Relaxed structures from a DFT study of B on Si's site at the C core of the 30° Shockley partial in SiC (F-43m)

They can include metastable forms and reference structures, such as a clean host or a free molecule. Learned potentials proposed many of the starting structures, and made any amorphous part.

The defect in the dipole's cell (BC288Si287, charge +1), relaxed in r2SCAN:
576
Lattice="16.4965 -15.1155 0.7512 15.6266 15.1155 -0.6638 0 0 12.3218" pbc="T T T"
C 9.607 7.225 -0.272
Si 20.335 5.358 -0.161
C 20.322 7.228 -0.17
Si 11.403 7.847 -0.192
Si 22.091 7.871 -0.228
C 11.421 9.75 -0.176
Si 13.266 2.821 -0.09
Si 18.61 2.835 -0.069
C 13.222 4.709 -0.141
C 18.572 4.715 -0.118
Si 15.001 5.337 -0.12
C 14.987 7.225 -0.133
Si 16.768 7.854 -0.129
C 16.774 9.738 -0.107
Si 13.222 10.368 -0.115
Si 18.558 10.368 -0.127
C 18.584 12.248 -0.079
Si 11.654 0.293 0.037
Si 16.933 0.312 0.041
C 16.853 2.197 -0.047
C 13.265 12.265 -0.05
Si 15.074 12.896 -0.028
C 9.965 -0.367 0.104
Si 9.934 -2.257 0.204
Si 20.632 -2.198 0.193
C 22.52 -5.337 0.322
Si 8.238 -4.774 0.345
C 8.207 -2.959 0.268
C 24.32 -2.763 0.344
Si 24.313 -4.698 0.392
C 6.463 -5.394 0.454
Si 4.745 -2.241 0.524
Si 26.151 -2.194 0.632
C 4.735 -0.343 0.653
Si 3.056 0.312 0.736
C 31.674 -0.321 0.832
C 26.304 -0.287 0.904
Si 29.929 0.323 0.88
C 3.238 2.206 0.908
Si 5.067 2.802 0.969
Si 26.54 2.916 1.127
C 5.1 4.704 1.056
C 7.36 -0.514 1.242
C 26.546 4.773 1.163
Si 6.905 5.306 1.189
Si 8.708 7.861 1.242
C 8.785 2.14 1.317
C 24.764 2.339 1.266
C 10.525 4.698 1.329
Si 22.991 5.399 1.291
C 22.984 7.256 1.296
Si 24.754 0.532 1.442
Si 10.562 2.801 1.384
Si 21.257 2.86 1.416
C 15.902 4.71 1.43
C 21.235 4.733 1.372
Si 12.311 5.33 1.381
Si 17.673 5.343 1.421
C 12.303 7.225 1.363
C 17.657 7.224 1.408
Si 14.093 7.85 1.403
Si 19.432 7.856 1.38
C 14.106 9.743 1.426
C 19.43 9.731 1.399
Si 15.897 10.369 1.442
C 14.179 2.194 1.476
C 19.515 2.205 1.478
Si 15.946 2.825 1.479
C 15.937 12.26 1.5
Si 17.735 12.893 1.486
C 12.52 -0.326 1.617
C 17.85 -0.319 1.596
C 23.136 -0.298 1.562
Si 8.987 0.256 1.555
Si 14.273 0.308 1.585
Si 19.596 0.323 1.573
C 14.4 -12.9 1.682
Si 16.193 -12.271 1.664
C 16.231 -10.381 1.726
Si 18.022 -9.757 1.739
Si 16.218 -4.719 1.739
C 16.174 -2.834 1.691
Si 12.59 -2.21 1.698
Si 17.939 -2.205 1.691
Si 12.697 -9.725 1.774
C 12.691 -7.852 1.793
C 18.033 -7.865 1.764
Si 14.466 -7.226 1.763
Si 19.821 -7.244 1.801
C 14.446 -5.345 1.751
C 19.813 -5.348 1.784
Si 10.878 -4.724 1.809
Si 21.598 -4.721 1.835
C 10.834 -2.85 1.765
C 21.566 -2.821 1.775
Si 7.357 -2.311 1.802
Si 23.345 -2.181 1.811
C 23.416 -7.891 1.92
Si 9.131 -7.227 1.889
C 9.115 -5.362 1.896
C 25.219 -5.334 1.966
Si 5.579 -4.759 2.005
C 5.588 -2.895 2.04
Si 27.025 -4.735 2.105
Si 5.804 0.258 2.101
C 27.06 -2.83 2.172
Si 28.886 -2.22 2.249
C 2.188 -0.327 2.27
Si 0.447 0.314 2.316
C 29.015 -0.32 2.396
Si 27.302 0.348 2.473
C 5.991 2.145 2.504
C 27.381 2.235 2.634
Si 25.663 5.402 2.726
Si 7.817 2.735 2.779
Si 23.875 2.954 2.829
C 7.814 4.659 2.767
C 23.881 4.794 2.816
Si 9.606 5.312 2.841
C 9.608 7.225 2.809
C 13.219 4.706 2.94
Si 20.337 5.358 2.919
C 14.986 7.224 2.947
C 20.323 7.232 2.91
Si 11.403 7.849 2.889
Si 22.093 7.875 2.853
C 11.419 9.752 2.906
C 11.482 2.182 2.968
C 16.856 2.197 3.032
C 22.159 2.232 2.957
Si 13.261 2.817 2.994
Si 18.611 2.836 3.01
C 18.574 4.716 2.962
Si 14.999 5.336 2.961
Si 16.768 7.853 2.952
C 16.777 9.741 2.974
Si 13.22 10.368 2.967
Si 18.562 10.369 2.955
C 13.259 12.265 3.033
C 18.601 12.258 3.005
C 15.193 -0.321 3.132
C 20.499 -0.311 3.141
Si 11.576 0.298 3.131
Si 16.942 0.312 3.119
Si 22.216 0.354 3.078
Si 15.066 12.895 3.054
C 17.059 -12.905 3.193
Si 13.542 -12.254 3.243
Si 18.862 -12.28 3.206
C 13.504 -2.839 3.241
Si 15.264 -2.206 3.217
C 9.785 -0.344 3.21
C 13.568 -10.371 3.297
C 18.906 -10.386 3.28
Si 20.705 -9.773 3.336
Si 15.352 -9.744 3.276
C 15.355 -7.859 3.299
Si 11.801 -7.225 3.345
Si 17.137 -7.234 3.301
C 11.782 -5.353 3.336
C 17.121 -5.346 3.289
Si 13.547 -4.719 3.291
Si 18.901 -4.723 3.307
C 18.858 -2.833 3.256
Si 9.933 -2.22 3.305
Si 20.628 -2.202 3.276
C 10.029 -7.857 3.404
C 20.722 -7.87 3.355
Si 22.516 -7.251 3.433
C 22.521 -5.335 3.403
Si 8.215 -4.724 3.448
C 8.173 -2.817 3.442
C 24.327 -2.759 3.421
C 6.455 -5.375 3.534
Si 24.315 -4.697 3.472
Si 4.775 -2.245 3.619
Si 26.167 -2.205 3.709
C 4.946 -0.351 3.71
Si 3.152 0.298 3.8
C 31.65 -0.323 3.917
C 26.37 -0.308 3.984
Si 29.913 0.323 3.967
C 3.261 2.195 3.983
Si 5.077 2.801 4.044
Si 24.754 0.531 4.114
C 5.105 4.704 4.13
Si 26.547 2.919 4.209
C 26.548 4.776 4.245
C 24.779 2.335 4.345
Si 6.907 5.309 4.267
Si 8.708 7.862 4.322
C 8.751 2.124 4.416
C 10.517 4.691 4.412
Si 22.989 5.399 4.376
C 12.301 7.223 4.443
C 22.984 7.256 4.376
Si 10.55 2.79 4.472
Si 21.255 2.861 4.499
C 15.903 4.71 4.51
C 21.234 4.733 4.453
Si 12.309 5.326 4.463
Si 17.674 5.342 4.501
C 17.657 7.223 4.489
Si 14.092 7.849 4.483
Si 19.431 7.854 4.462
C 14.105 9.742 4.505
C 19.428 9.729 4.483
Si 15.896 10.369 4.522
C 23.197 -0.276 4.648
Si 14.279 0.308 4.648
C 14.183 2.194 4.554
C 19.513 2.205 4.559
Si 15.948 2.826 4.558
C 15.935 12.26 4.577
Si 17.729 12.894 4.565
Si 16.188 -12.268 4.745
C 12.531 -0.328 4.666
C 17.845 -0.319 4.681
Si 19.59 0.323 4.661
C 14.395 -12.9 4.763
C 16.23 -10.379 4.807
Si 18.02 -9.753 4.82
C 18.033 -7.862 4.844
Si 14.466 -7.225 4.844
C 14.445 -5.344 4.834
Si 16.217 -4.719 4.821
C 10.851 -2.855 4.833
C 16.171 -2.833 4.773
Si 12.602 -2.212 4.772
Si 17.937 -2.205 4.773
Si 8.926 0.255 4.82
Si 12.698 -9.723 4.855
C 12.69 -7.85 4.876
Si 19.822 -7.242 4.882
C 19.815 -5.344 4.865
Si 10.884 -4.731 4.88
Si 21.602 -4.716 4.915
C 21.575 -2.813 4.855
Si 23.359 -2.167 4.892
C 23.416 -7.89 4.999
Si 9.134 -7.237 4.956
C 9.122 -5.378 4.953
C 25.218 -5.333 5.047
Si 5.575 -4.765 5.102
Si 7.338 -2.298 5.106
Si 27.024 -4.735 5.188
C 5.577 -2.902 5.151
C 27.057 -2.828 5.261
Si 28.882 -2.215 5.335
C 2.199 -0.324 5.316
Si 0.453 0.315 5.373
Si 5.722 0.285 5.364
C 28.994 -0.314 5.49
Si 27.267 0.358 5.569
C 5.956 2.175 5.602
C 7.34 -0.492 5.685
C 27.378 2.238 5.718
C 7.808 4.669 5.849
Si 25.659 5.405 5.809
Si 7.799 2.751 5.873
Si 23.88 2.928 5.903
C 23.884 4.78 5.895
Si 9.604 5.315 5.923
C 9.608 7.227 5.889
Si 22.091 7.867 5.936
C 11.5 2.184 6.046
C 22.16 2.232 6.035
C 13.223 4.71 6.02
C 18.572 4.715 6.043
Si 15.001 5.338 6.042
Si 20.335 5.356 6.001
C 14.986 7.225 6.028
C 20.322 7.227 5.991
Si 11.404 7.849 5.97
Si 16.767 7.853 6.033
C 11.422 9.751 5.986
Si 13.222 10.368 6.047
Si 18.553 10.364 6.039
Si 22.245 0.362 6.146
C 16.854 2.197 6.114
Si 13.269 2.823 6.072
Si 18.61 2.835 6.092
C 16.772 9.738 6.055
C 18.572 12.247 6.088
C 13.266 12.265 6.113
Si 15.075 12.896 6.137
C 15.177 -0.32 6.215
C 20.516 -0.307 6.214
Si 11.665 0.297 6.202
Si 16.933 0.312 6.202
C 17.062 -12.905 6.268
Si 13.539 -12.255 6.325
Si 18.865 -12.279 6.282
C 13.498 -2.834 6.327
C 18.861 -2.831 6.335
Si 15.26 -2.205 6.3
C 9.974 -0.364 6.274
C 13.568 -10.372 6.378
C 18.907 -10.386 6.355
Si 20.706 -9.774 6.414
Si 15.352 -9.744 6.357
C 15.356 -7.859 6.379
C 20.723 -7.872 6.435
Si 11.797 -7.221 6.428
Si 17.138 -7.234 6.381
C 11.775 -5.347 6.421
C 17.123 -5.346 6.369
Si 13.543 -4.716 6.374
Si 18.902 -4.722 6.388
Si 9.983 -2.254 6.394
Si 20.632 -2.198 6.354
C 10.022 -7.846 6.49
Si 22.516 -7.252 6.513
C 22.52 -5.337 6.483
Si 8.253 -4.806 6.534
C 8.27 -2.989 6.535
C 24.321 -2.762 6.505
C 6.463 -5.392 6.615
Si 24.314 -4.698 6.553
Si 4.716 -2.236 6.714
Si 26.151 -2.194 6.793
C 4.735 -0.339 6.816
Si 3.051 0.315 6.901
C 31.675 -0.321 6.993
Si 29.929 0.323 7.041
C 26.304 -0.287 7.065
C 3.236 2.208 7.07
Si 5.062 2.813 7.135
C 5.098 4.71 7.218
Si 26.54 2.916 7.288
C 26.546 4.773 7.324
C 7.367 -0.504 7.422
C 24.765 2.339 7.427
Si 6.905 5.309 7.352
Si 8.708 7.862 7.404
C 8.785 2.143 7.478
Si 10.563 2.803 7.547
C 10.525 4.7 7.49
C 21.235 4.733 7.533
Si 12.312 5.331 7.543
Si 22.991 5.399 7.453
C 12.304 7.226 7.524
C 22.984 7.257 7.459
Si 19.433 7.858 7.543
Si 24.754 0.531 7.602
C 14.18 2.195 7.637
C 19.515 2.205 7.639
Si 15.947 2.826 7.641
Si 21.257 2.86 7.577
C 15.903 4.711 7.591
Si 17.674 5.344 7.582
C 17.658 7.225 7.569
Si 14.093 7.851 7.564
C 14.107 9.744 7.588
C 19.433 9.733 7.56
Si 15.899 10.37 7.606
C 23.136 -0.299 7.723
Si 9 0.262 7.733
Si 14.276 0.308 7.748
Si 19.596 0.323 7.734
C 15.94 12.261 7.666
Si 17.74 12.893 7.662
C 14.4 -12.9 7.843
Si 16.192 -12.27 7.825
C 12.526 -0.326 7.781
C 17.85 -0.318 7.757
C 16.231 -10.381 7.887
Si 18.022 -9.757 7.901
Si 12.697 -9.725 7.934
C 18.033 -7.865 7.925
Si 14.466 -7.226 7.924
C 14.446 -5.345 7.912
C 19.813 -5.348 7.946
Si 16.218 -4.719 7.9
C 10.847 -2.851 7.947
C 16.174 -2.833 7.852
C 21.566 -2.821 7.936
Si 12.598 -2.211 7.871
Si 17.94 -2.205 7.852
C 12.691 -7.852 7.954
Si 19.821 -7.244 7.963
Si 10.88 -4.726 7.978
Si 21.598 -4.721 7.996
Si 23.345 -2.181 7.972
C 23.416 -7.89 8.082
Si 9.133 -7.228 8.061
C 9.119 -5.369 8.078
C 25.219 -5.334 8.128
Si 7.369 -2.302 8.053
Si 5.582 -4.756 8.176
C 5.594 -2.892 8.2
Si 27.025 -4.735 8.266
C 27.06 -2.83 8.333
Si 5.8 0.266 8.275
Si 28.886 -2.22 8.411
C 2.187 -0.326 8.433
Si 0.446 0.314 8.479
C 29.015 -0.32 8.557
Si 27.301 0.348 8.634
C 5.989 2.15 8.662
C 27.381 2.235 8.795
Si 7.817 2.732 8.945
C 7.813 4.658 8.928
Si 25.664 5.4 8.889
Si 23.875 2.954 8.99
C 23.882 4.794 8.978
Si 9.605 5.311 9.003
C 9.608 7.225 8.97
Si 22.095 7.884 9.016
C 11.482 2.18 9.129
C 22.159 2.232 9.118
C 13.219 4.706 9.101
C 18.575 4.717 9.123
Si 15 5.337 9.122
Si 20.338 5.362 9.081
C 14.988 7.225 9.108
C 20.326 7.235 9.072
Si 11.403 7.849 9.05
Si 16.771 7.856 9.114
C 16.783 9.744 9.135
C 11.419 9.752 9.067
Si 13.22 10.368 9.128
Si 18.571 10.376 9.121
Si 22.217 0.354 9.239
C 16.857 2.198 9.193
Si 13.26 2.816 9.155
Si 18.612 2.837 9.172
C 13.259 12.265 9.195
C 18.626 12.262 9.174
Si 15.066 12.895 9.217
C 15.195 -0.321 9.294
C 20.499 -0.311 9.302
Si 11.576 0.294 9.294
Si 16.943 0.313 9.281
C 17.059 -12.905 9.355
Si 13.542 -12.254 9.404
Si 18.862 -12.28 9.371
C 18.906 -10.386 9.442
Si 15.352 -9.744 9.437
C 17.122 -5.346 9.45
C 13.511 -2.839 9.407
C 18.858 -2.833 9.417
Si 15.267 -2.206 9.38
Si 20.628 -2.202 9.437
C 9.793 -0.348 9.37
C 13.568 -10.371 9.458
Si 20.705 -9.773 9.501
C 15.355 -7.859 9.46
C 20.722 -7.871 9.518
Si 11.802 -7.226 9.508
Si 17.137 -7.234 9.462
C 11.785 -5.355 9.5
Si 13.549 -4.719 9.454
Si 18.901 -4.723 9.469
Si 9.901 -2.227 9.491
C 10.032 -7.862 9.569
Si 22.516 -7.251 9.595
C 22.521 -5.335 9.564
Si 8.206 -4.681 9.634
Si 24.315 -4.697 9.633
C 24.327 -2.759 9.582
C 6.458 -5.37 9.698
C 8.139 -2.787 9.697
Si 4.827 -2.244 9.815
Si 26.167 -2.205 9.87
C 4.944 -0.348 9.869
Si 3.156 0.296 9.963
C 26.37 -0.308 10.145
C 31.65 -0.323 10.079
Si 29.913 0.323 10.129
C 3.261 2.194 10.145
Si 5.081 2.79 10.212
Si 24.754 0.531 10.275
C 5.106 4.698 10.294
Si 26.548 2.918 10.37
C 26.549 4.774 10.406
Si 6.907 5.306 10.429
C 24.779 2.335 10.506
Si 22.99 5.401 10.537
C 22.984 7.256 10.537
Si 8.708 7.861 10.483
C 8.743 2.103 10.576
Si 10.541 2.778 10.633
C 10.514 4.684 10.572
C 21.234 4.734 10.614
Si 12.306 5.323 10.623
C 12.301 7.221 10.603
Si 14.092 7.848 10.644
Si 19.438 7.866 10.623
C 19.443 9.743 10.645
C 14.182 2.194 10.715
C 19.513 2.206 10.72
Si 15.948 2.827 10.719
Si 21.255 2.862 10.659
C 15.905 4.712 10.671
Si 17.676 5.346 10.662
C 17.662 7.228 10.65
C 14.106 9.742 10.666
Si 15.899 10.369 10.683
C 15.939 12.26 10.737
Si 17.739 12.893 10.725
C 12.532 -0.329 10.828
C 17.846 -0.319 10.842
C 23.197 -0.277 10.81
Si 14.278 0.308 10.809
Si 19.59 0.324 10.822
C 14.394 -12.899 10.924
Si 16.188 -12.268 10.906
C 16.174 -2.833 10.935
Si 12.598 -2.213 10.934
Si 17.938 -2.205 10.935
C 16.229 -10.38 10.968
Si 18.02 -9.753 10.982
Si 12.699 -9.724 11.016
C 12.692 -7.852 11.037
C 18.032 -7.862 11.006
Si 14.467 -7.226 11.006
Si 19.822 -7.242 11.044
C 14.447 -5.345 10.995
C 19.815 -5.344 11.026
Si 10.881 -4.729 11.042
Si 16.218 -4.719 10.982
C 10.853 -2.858 10.995
C 21.575 -2.813 11.016
Si 8.893 0.203 10.972
Si 9.133 -7.233 11.116
C 9.124 -5.38 11.114
Si 21.602 -4.716 11.076
Si 23.359 -2.167 11.053
C 23.416 -7.892 11.161
C 25.218 -5.334 11.208
Si 5.6 -4.722 11.265
Si 27.024 -4.735 11.349
C 5.695 -2.862 11.323
B 7.319 -2.301 11.341
C 27.057 -2.828 11.422
Si 28.881 -2.216 11.495
C 2.199 -0.325 11.476
Si 5.748 0.241 11.52
Si 0.454 0.314 11.534
C 28.994 -0.315 11.651
Si 27.267 0.357 11.731
C 7.331 -0.624 11.786
C 5.967 2.151 11.764
C 27.378 2.237 11.88
Si 7.799 2.741 12.03
C 7.808 4.664 12.009
Si 25.66 5.405 11.969
Si 23.88 2.928 12.063
C 23.884 4.78 12.055
Si 9.603 5.311 12.083
C 11.497 2.181 12.206
C 22.16 2.232 12.195
Si 22.245 0.362 12.307
C 17.062 -12.905 12.429
Si 18.866 -12.281 12.443
C 15.177 -0.32 12.377
C 20.516 -0.307 12.375
Si 13.539 -12.255 12.486
C 13.568 -10.373 12.54
C 18.907 -10.387 12.517
Si 15.352 -9.745 12.518
C 15.356 -7.86 12.541
Si 17.138 -7.234 12.543
C 17.123 -5.346 12.53
Si 13.543 -4.717 12.534
Si 18.902 -4.722 12.549
C 13.499 -2.835 12.487
C 18.861 -2.831 12.496
Si 15.26 -2.205 12.461
Si 20.707 -9.777 12.576
C 20.723 -7.874 12.596
C 10.023 -7.848 12.648
Si 11.797 -7.221 12.588
C 11.776 -5.348 12.581
Si 22.516 -7.253 12.674
